Computed values

Task: estimate the HSE result for Ti3Pt2NiSi3 (space group Imm2).
Answer: theoretical band gap 1.28 eV

Task: estimate the TPSSh result for Cd3MgS3Te (space group P3m1) (at 4 GPa).
Answer: theoretical band gap 1.03 eV

Q: What does M06-SX give for K3AuSn4 (space group Pmmn) (at 1 GPa)?
A: The theoretical band gap is 0.93 eV.

Task: estimate the HSE03 result for Ba2AuCuAs2 (space group P-6m2).
Answer: theoretical band gap 0.00 eV